Q: What does DD-r2SCAN give for the Si(C)-V(C) complex in 4H-SiC (C h site and C k site, spin polarization 1 μB at q=+1, 0 μB at q=0, metastable atomic arrangement at q=+1) (remark: such values missed their lab check)?
A: The vertical emission energy if radiative (electron capture at charge +1) is 1.43 eV, the vertical photoionization energy (electron release from charge 0) is 2.62 eV, the vertical emission energy if radiative (hole capture at charge 0) is 0.89 eV and the vertical photoionization energy (hole release from charge +1) is 2.07 eV.

Task: estimate the optB88-vdW//rev-vdW-DF2 result for Ru(C6H6)(chd)* → Ru(cyclo[CCHCHCHCHCH])(chd)* + H* on the Ru(0001) surface carrying 7.5 adsorbed CO per nm² (1.59 nm² cell, chd: 1,3-cyclohexadiene) (remark: this method puts whole depositions too far uphill; an adsorbate's ring lies on the surface, and has nearly left its metal).
Answer: reaction energy (each species adsorbed separately) -1.52 eV

Task: estimate the DFT-r2SCAN result for hafnium diffusion by exchange with a vacancy in hexagonal TaB2 (space group No. 191) (on the Ta sublattice, in a pair with one Ta vacancy).
Answer: Bader charge of Hf (at the transition state) 1.59 e, magnetic moment of Hf (at the transition state) 0 μB, relaxation volume (at the transition state) 4.5 Å³, shortest Hf-B distance (at the transition state) 2.16 Å and shortest Hf-Ta distance (at the transition state) 2.78 Å

Task: estimate the rev-vdW-DF2 result for H2* dissociation to 2 H* on Ir(211) pre-covered with 9.1 H atoms/nm² (supercell area of 1.09 nm²) (remark: a stray imaginary mode, so a lower structure may lie near; the saddle is mainly another motion than the bond's breaking).
Answer: H-H distance in the transition state (breaking bond) 0.77 Å, magnitude of the transition state's imaginary frequency (rigid slab) 331 cm-1, net Bader charge on the adsorbate in the transition state 0.03 e and zero-point correction to the forward barrier 0.02 eV

Q: What does HSE06 at r2SCAN's lattice give for the Ca(Ga)-Si(Ga) complex in β-Ga2O3 (space group No. 12) (charge 0, at a 6-fold site of Ga and a 4-fold site of Ga, C1 symmetry, local vibrational mode: the 3rd highest of 4, mainly a stretch of O-Si) (remark: its lab check passed, but had no case like this; may lie within the host's longitudinal optical band)?
A: The harmonic wavenumber is 862 cm-1.

Q: What does r2SCAN on HSE06 geometries give for the Ag(Zn)-N(O) complex in wurtzite ZnO (charge -1, spin 1/2, about C3v symmetry, nucleus: O with 4 Zn at 1.95 to 2.02 Å, 3.08 Å from the atom with the most spin, mean of 3 alike) (remark: in a test radical the isotropic part was over 25% off the all-electron value)?
A: The isotropic ¹⁷O hyperfine coupling a is -11.5 MHz and the axial ¹⁷O hyperfine coupling b (A∥ = a + 2b) is -3.35 MHz.

Task: estimate the harmonic transition-state theory on optB88-vdW//rev-vdW-DF2 result for the reaction Sc(acac)3* → Sc(acac)2* + acac* on Al/Sc-terminated Al3Sc(111) precovered with 15.3 Al per nm² (2.03 nm² cell, acac: acetylacetonate) (remark: the same calculation in rev-vdW-DF2 missed its lab check on clean surfaces' barriers; the surface itself rearranges; an adsorbed state may be short-lived; the barrier may be far too high, as the path may not begin at the reactant's lowest pose; DFT didn't follow the whole path; may be too fast, as any rise to the separated fragments isn't counted).
Answer: log10 of the forward rate constant in s⁻¹ (200 °C) 6.6, log10 of the forward rate constant in s⁻¹ (300 °C) 7.9 and log10 of the forward rate constant in s⁻¹ (400 °C) 8.8

Task: estimate the RPBE//rev-vdW-DF2 result for the dissociation step Si3H8(a) → SiH3SiH2(a) + SiH3(a) on the Si-terminated Mo3Si(110) slab with extra Si preadsorbed at an areal density of 8.9 nm⁻² (supercell area of 1.35 nm²) (remark: it binds differently on the clean surface).
Answer: energy of the transition state less that on the clean surface, both relative to the gas 1.76 eV

Q: What does r2SCAN on r2SCAN+rVV10 geometries give for an N atom (bonded to 2 C and Si) of intact adsorbed SiH2(NMe2)2 on bare Mo(110) (coverage 0.89 per nm²)?
A: The Bader charge of N (ground state) is -1.56 e, the Bader charge of N (with the core hole, counting its charge) is -1.33 e and the adsorbate's gain of Bader electrons with the core hole (which overstates the charge transfer) is 0.58.

Q: What does DD-RSH-CAM give for Mn(Al) in monoclinic ScAl7N8 (space group No. 8) (ordered alloy, Wyckoff position 2a, coordinated by 4 N at an average distance of 1.91 Å)?
A: The distance from the Mn atom to its nearest neighbour, N (charge 0) is 1.98 Å, the displacement of the Mn atom from the lattice site (charge 0) is 0.05 Å, the distance from the Mn atom to its nearest neighbour, N (charge -1) is 2.07 Å and the displacement of the Mn atom from the lattice site (charge -1) is 0.03 Å.

Q: What does LAK on r2SCAN geometries give for bulk GaSb (F-43m) in which 1.56% of the antimony sites are occupied by tellurium (impurity density 2.7×10²⁰ cm⁻³) (ordered neutral dopants, r2SCAN+rVV10 lattice parameters of the pristine host, spin-orbit coupling neglected) (remark: not checked against measurements)?
A: The band velocity relative to the undoped band's (corrected for the array's band folding, at the Fermi surface) is 0.97, the spectral weight kept by the unfolded band (at the Fermi surface) is 97 %, the share of the band on Te (at the Fermi surface) is 3.0 % and the share of the band on the replaced atom before doping (at the Fermi surface) is 0.8 %.

Q: What does HSE06-D3//r2SCAN+rVV10 give for SiH(NMe2)3 adsorbed on GaN(0001), with NH2 on three in four of the top Ga atoms and NH3 on the rest (coverage 0.95 per nm², intact) (remark: not checked against measurements; the slab has an unscreened polarization field)?
A: The adsorption energy (negative if bound) is -0.67 eV.

Task: estimate the HISS result for B on Si's site next to a vacancy of Si in zinc-blende SiGe (space group F-43m) (an ordered alloy, net spin 0 μB at charge +1 and 1 μB at charge 0) (remark: the same atoms are lower as another defect; such values missed their lab check).
Answer: emission width at 0 K (electron capture at charge +1) 0.06 eV and emission width at 0 K (hole capture at charge 0) 0.09 eV

Q: What does harmonic transition-state theory on optB88-vdW//rev-vdW-DF2 give for the reaction SiCl2CH3* → CH3* + SiCl2* on Ni/Si-terminated NiSi(010) (axes b < a < c) (remark: the same calculation in rev-vdW-DF2 missed its lab check on barriers)?
A: The log10 of the forward rate constant in s⁻¹ (200 °C) is 1.1, the log10 of the forward rate constant in s⁻¹ (300 °C) is 3.1, the log10 of the forward rate constant in s⁻¹ (400 °C) is 4.5 and the log10 of the backward rate constant in s⁻¹ (300 °C, per site at unit coverages) is -0.5.

Q: What does B3LYP-D4/C-PCM give for the third saddle point on the path by which the HF2⁻ anion cleaves the Si–N bond of the silicon nitride model compound Si(NH2)2F-NHSiH3 in water (6 further explicit waters, etchant at 1 mol/L, associative path; at this point: 2 H transfers)?
A: The Si-N distance (bond to the leaving group) is 1.815 Å and the magnitude of the imaginary frequency is 1037 cm-1.

Q: What does ωB97M-V/C-PCM//B3LYP-D4 give for HF-induced Ge–H bond breaking in the SiGe model cluster Ge(GeH3)(SiH3)2–H in water (extra explicit H2O: 3, etchant: 1 mol/L, pathway: direct, no adduct) (remark: this method missed its lab check; ωB97M-V's barriers for Ge and SiGe are far above those from measured etch rates)?
A: The Gibbs energy barrier at 25 °C (largest rise from the reactants or any minimum reached first) is 171.8 kJ/mol and the log10 of the Eyring rate per bond in s⁻¹ (25 °C, 1 mol/L of etchant) is -17.3.

Q: What does r2SCAN+rVV10 give for the reaction O-H* + AlH3(NMe3) → O-AlH2(NMe3)* + H2 (first ligand exchange) on α-Al2O3(0001) hydroxylated to 15.3 bridging OH/nm² (cell area 1.37 nm²) (remark: this method missed its lab check on barriers; a higher saddle may lie on the way)?
A: The activation barrier (from the adsorbed state) is 0.69 eV, the transition-state energy (relative to the separated reactants) is -0.48 eV and the reverse barrier (from the adsorbed products) is 1.20 eV.

Task: estimate the DFT-r2SCAN result for an In atom (bonded to 6 O; 2.61 Å from the defect) (the higher in shift of 2 such) at interstitial H (charge -1; as a hydroxyl; nearest metals Zn at 2.5 Å, In at 2.6 Å, In at 2.6 Å, In at 2.7 Å and In at 3.1 Å) in amorphous In-Zn-O with In:Zn = 5:1 (remark: not checked against measurements; a learned potential made the glass; it may ionize in a larger cell; metals trap two of the electrons, and in HSE06 such forms are almost never as stable as charge +1; includes a lasting rearrangement of the glass; without the cell's charged background, about 0.2 eV higher per unit of positive charge; with the core hole its sign may differ).
Answer: initial-state In 1s binding-energy shift (relative to its element's mean in the defect-free film) 0.10 eV and initial-state In 1s binding-energy shift (relative to the same atom without the defect) 0.07 eV

Task: estimate the r2SCAN+rVV10 result for the band of the bend of OH bonded to Si (the higher in wavenumber of 2 such; one mode per cell) at the reacting site after the step O-H* + SiMe3(OEt) → O-SiMe2(OEt)* + CH4 on α-cristobalite SiO2(101) surface with 4.9 single silanol groups per nm² (1.6 nm² surface cell) (remark: such values missed their lab check in r2SCAN+rVV10; the product may have lower forms).
Answer: harmonic wavenumber 1069 cm-1 and harmonic wavenumber with D in place of H 807 cm-1

Q: What does DFT-r2SCAN give for an O atom (bonded to 1 In and 3 Zn; 3.11 Å from the defect) at an O vacancy (charge +2; the missing O was bonded to 1 In, 1 Ga and 2 Zn; nearest metals Zn at 1.9 Å, Zn at 2.2 Å, Ga at 2.4 Å, In at 2.6 Å and Zn at 3.1 Å) in amorphous InGaZnO_x (In/Ga/Zn molar ratio 5/1/6) (remark: such values missed their lab check; a learned potential made the glass)?
A: The quadrupole coupling C_Q of ¹⁷O is -2.83 MHz and the field-gradient asymmetry η is 0.50.

Q: What does TASK on r2SCAN geometries give for F-43m SiGe with [Mg_Ge] = 1.5×10²¹ cm⁻³ (6.25% of Ge sites) (neutral dopants arranged periodically in an ordered alloy, fixed undoped r2SCAN cell, without spin-orbit interaction) (remark: not checked against measurements)?
A: The Fermi level below the valence band edge (undoped host with as many holes in jellium) is 0.739 eV.

Task: estimate the HSE06 on r2SCAN geometries result for an O atom (bonded to 2 In, 1 Ga and 1 Zn; to 2 In and 1 Ga without the defect; 2.47 Å from the defect) at interstitial H (charge -1; as a hydroxyl; nearest metals Ga at 2.4 Å, Zn at 2.4 Å, In at 2.5 Å, In at 2.8 Å and Ga at 3.3 Å) in non-crystalline InGaZnO4 formed by cooling at 3 kelvin per picosecond (remark: such values missed their lab check; a learned potential made the glass; it may ionize in a larger cell; metals trap two of the electrons, and in HSE06 such forms are almost never as stable as charge +1; includes a lasting rearrangement of the glass).
Answer: quadrupole coupling C_Q of ¹⁷O 1.73 MHz

Q: What does binary-encounter-Bethe (BEB) theory on G0W0 levels//ωB97X-D3(BJ) give for gaseous YCp2 (name: bis(cyclopentadienyl)yttrium) (remark: not checked against measurements)?
A: The peak total electron-impact ionization cross section is 30.3 Å² and the electron energy at the peak of the ionization cross section is 66 eV.

Q: What does r2SCAN+rVV10 give for a neutral Ga atom on Al's site in clean AlAs(001)-c(4×4)β surface (1.28 nm² supercell) (remark: this method missed its lab check)?
A: The segregation energy from the ninth atomic layer to the third atomic layer (negative if favourable) is -0.10 eV, the segregation energy from the ninth atomic layer to the fifth atomic layer (negative if favourable) is -0.01 eV and the segregation energy from the ninth atomic layer to the seventh atomic layer (negative if favourable) is 0.00 eV.

Q: What does r2SCAN+rVV10 give for an individual vanadium adatom on the surface of monolayer 1T-ZrS2 (remark: may depend on the cell and k-mesh)?
A: The distance to the nearest S atom (at its lowest site) is 2.30 Å, the height above the clean surface's outermost atom (at its lowest site) is 0.85 Å, the Bader charge (at its lowest site) is 1.20 e and the magnitude of its Hirshfeld spin moment (at its lowest site) is 2.48 μB.

Q: What does PBEsol on rescaled r2SCAN geometries give for the bound Ar–vacancy pair, with the vacancy on the C site, in cubic TaC (space group No. 225) (Ar adjacent to 6 Ta and 12 C) (remark: not checked against measurements; the small cell strains the interstitial, raising its energy)?
A: The binding energy of interstitial Ar to the vacancy (positive if they attract, without zero-point energy) is 4.85 eV and the binding energy of interstitial Ar to the vacancy (positive if they attract, with zero-point energy from r2SCAN) is 4.87 eV.

Task: estimate the r2SCAN + transition-state theory with a kT/h prefactor result for silicon dangling bond with two Si neighbors and one O neighbor, near the interface between Si(001) and HfSiO4 (0.6 Å into the Si from interface 2, the lower (001) face of Si against HfSiO4, total charge 0, reaction: Si• + H2S → Si-SH + H) (remark: one path at one site in one model; the bonds that change differ from those named; the released atom ends up bonded, not free; not checked against measurements).
Answer: log10 of the zero-point-corrected reverse rate per second (at 125 °C) 3.0 and log10 of the zero-point-corrected reverse rate per second (at 400 °C) 7.3

Task: estimate the rev-vdW-DF2 result for the band of the antisymmetric Si-C stretch of C bonded to four Si (mixed with the Si-Cl stretch of Cl bonded to Si; the lower in wavenumber of 2 such; one mode per cell) at the reacting site after the step SiH2Cl2(g) → SiH2Cl* + Cl* (at the two atoms of one dimer (bare Si and bare C)) on otherwise H-terminated Si(001)-2×1 (2.4 nm² surface cell) (remark: the product may have lower forms).
Answer: mean length of the stretching bonds 1.994 Å

Task: estimate the DFT-HSE06 result for Se(O) in HfZrO4 (space group No. 2) (ordered alloy, Wyckoff position 2i with 1 Hf, 2 Zr and 1 O neighbors at an average distance of 2.20 Å) (remark: this charge state isn't settled).
Answer: distance from the Se atom to its nearest neighbour, Hf (charge 0) 2.46 Å, displacement of the Se atom from the lattice site (charge 0) 0.85 Å, distance from the Se atom to its nearest neighbour, Hf (charge -2) 2.46 Å and displacement of the Se atom from the lattice site (charge -2) 1.27 Å

Q: What does transition-state theory with Eckart tunneling on PBE0-D3(BJ)//ωB97X-D3(BJ) give for the gas-phase protolysis YCp3 + HCl → YCp2Cl + CpH (remark: the same calculation in ωB97M-V missed its lab check on rates; overstated, as the saddle lies below the reactants)?
A: The log10 of the rate constant in cm³ molecule⁻¹ s⁻¹ (100 °C, high-pressure limit) is -10.6, the log10 of the rate constant in cm³ molecule⁻¹ s⁻¹ (200 °C, high-pressure limit) is -11.0, the log10 of the rate constant in cm³ molecule⁻¹ s⁻¹ (300 °C, high-pressure limit) is -11.2 and the log10 of the rate constant in cm³ molecule⁻¹ s⁻¹ (400 °C, high-pressure limit) is -11.4.

Q: What does rev-vdW-DF2 with HSE06 band edges give for Pd(Sb) in orthorhombic Sb2Se3 (space group No. 62) (at the 4c position, 5 × Se at ⟨d⟩ = 2.84 Å, Δμ = 0 for every species exchanged, relative to its elemental phase) (remark: not checked against measurements)?
A: The formation energy with Fermi level in mid gap is 0.96 eV and the most stable charge with Fermi level in mid gap is 0.00 e.

Task: estimate the r2SCAN+rVV10 result for a free-standing fluorite-type CeO2 (Fm-3m) nanosheet with (111) faces and 6 cation layers (uncovered surfaces, 1×2 periodic cell) (remark: not checked against measurements).
Answer: surface stress along the cell's 7.67 Å edge (positive if tensile) 3.59 N/m, surface stress perpendicular to the cell's 7.67 Å edge (positive if tensile) 3.58 N/m and magnitude of the shear surface stress along the cell's 7.67 Å edge 0.00 N/m